DFT-PBE predicts that GaAl6As7 (R3m, No. 160) (+1.12% shear strain between [0001] and [1-100]) has a CBM effective mass of 0.10 m0.

DFT-r2SCAN predicts that Pb2ZrSnO6 (R3m) has a CBM effective mass of 0.36 m0.

r²SCAN+D4 gives CaMg2Sb2 (P-3m1, No. 164) (on the lattice of CaMg2Bi2) a CBM effective mass of 0.31 m0.

DFT-r2SCAN gives SrAl2SnO6 (I-42m) a CBM effective mass of 0.37 m0.

LAK gives Hf2Zr3O10 (R-3m, No. 166) (-2% uniaxial strain along [0001]) a CBM effective mass of 1.05 m0.

DFT-PBEsol predicts that Zr3Ge3N8 (Imm2, No. 44) (+2% uniaxial strain along [001]) has a CBM effective mass of 0.27 m0.

DFT-PBE gives Sc5InN6 (P2/m, No. 10) (-1% uniaxial strain along [010]) a CBM effective mass of 0.28 m0.

LAK predicts that Sr2ScTaO6 (P4/mmm, No. 123) (remark: doubtful) has a CBM effective mass of 0.48 m0.

DFT-r2SCAN gives wolframite NiWO4 (+1.5% biaxial strain in the (001) plane, other dimensions held) a CBM effective mass of 1.09 m0.

r²SCAN+D3(BJ) predicts that GaBNAs (P-6m2) (remark: doubtful: the gap is so narrow that the bands may be inverted) has a CBM effective mass of 0.11 m0.

DFT-PBE predicts that BaPbZr2O6 (Pmm2, No. 25) (at 2.5 GPa) has a CBM effective mass of 0.68 m0.

PBE+D3 predicts that BaSnO3 (R32, No. 155) has a CBM effective mass of 0.33 m0. In experiments on BaSnO3 (Pm-3m), the electron mass is 0.4 m_e (film, 298 K, from thermopower versus carrier density, La-doped, thermopower modulation).

DFT-PBE gives TaNbV2O10 (Pm, No. 6) (+1.12% shear strain between [010] and [100]) (remark: doubtful) a CBM effective mass of 1.75 m0.

DFT-PBEsol gives Ge3Si3N8 (Pm) (+0.75% biaxial strain in the (100) plane) a CBM effective mass of 0.37 m0.

GLLB-SC gives In2GaP3 (Cm) (-1.5% biaxial strain in the (001) plane) a CBM effective mass of 0.12 m0.

DFT-PBE predicts that H2CoSeO5 (C2/c, No. 15) (remark: doubtful) has a CBM effective mass of 3.20 m0.